Calculated properties

| compound | space group | case | method | remark | isotropic ²⁹Si hyperfine coupling a [MHz] | axial ²⁹Si hyperfine coupling b (A∥ = a + 2b) [MHz] |
|---|---|---|---|---|---|---|
| diamond cubic Si | - | pair made of Zn at a substitutional site and C at an interstitial site, charge -1, spin 1/2, about C2v symmetry, nucleus: Si with 4 Si at 2.36 to 2.37 Å, 4.99 Å from the atom with the most spin, mean of 4 alike | r2SCAN on HSE06 geometries | a lower, rearranged state exists; the isotropic part lacks core polarization | -10.0 | -0.24 |
| 4H-SiC | P6_3mc | Si self-interstitial, 4H polytype, charge +3, spin 1/2, about C3v symmetry, nucleus: Si with 4 C at 1.83 to 2.06 Å and 1 Si at 2.36 Å, 2.36 Å from the atom with the most spin, mean of 3 alike | HSE | this charge is never the stable one; the isotropic part lacks core polarization | -48.9 | 0.45 |
| β-Si3N4 | P63/m | P on Si's site next to a vacancy of N, charge -3, spin 1/2, on the N site with 3 Si at a mean 1.74 Å, about Cs symmetry, nucleus: Si with 4 N at 1.63 to 1.78 Å, 4.07 Å from the atom with the most spin | DD-PBE0 on HSE06 geometries | its atoms moved far from the named sites; the isotropic part lacks core polarization | -23.8 | -2.43 |
| alpha-quartz SiO2 | P3_221 | pair made of F at an interstitial site and H at an interstitial site, charge +1, spin 1/2, about C1 symmetry, nucleus: Si with 4 O at 1.59 to 1.69 Å, 1.69 Å from the atom with the most spin | HSE | HSE06, which gave the structure, may spread the hole too far; the isotropic part lacks core polarization | 23.7 | -0.78 |
| sinoite (Si2N2O) | - | pair made of antisite O on the N sublattice and a Si-site vacancy, charge -2, spin 1/2, about C1 symmetry, nucleus: Si with 3 N at 1.64 to 1.77 Å and 1 O at 1.65 Å, 3.08 Å from the atom with the most spin | DD-PBE0 on HSE06 geometries | the isotropic part lacks core polarization | 9.59 | 0.47 |